formula & system & method & remark & Ti 2p3/2 core-level binding energy (CLBE, Fermi-level reference, aligned to one measured peak) [eV] \\
\hline
pristine (001) facet of C54-type TiSi2 & surface Ti atom (bonded to 2 H and 7 Si; level with the adsorbate-free surface's top heavy atom) beside intact adsorbed trisilylamine, adsorption density 0.64 nm⁻² & PBEsol ΔSCF on r2SCAN+rVV10 geometries & its lab check passed, but had no case like this; the thin slab distorts; the surface is metastable, as it has a lower form; its calibration, in a metal, may not carry over; at best metastable, as a reacted form is lower; a bond of the surface opens & 453.92 \\
bare TiN(100) & surface Ti atom (bonded to H and 5 N; 0.1 Å above the adsorbate-free surface's top heavy atom) beside reacted HBr (split into Br (on Ti) and H (on Ti)), coverage 0.86 per nm² & PBEsol ΔSCF on r2SCAN+rVV10 geometries & its lab check passed, but had no case like this; its calibration, in a metal, may not carry over; other products may be lower & 454.88 \\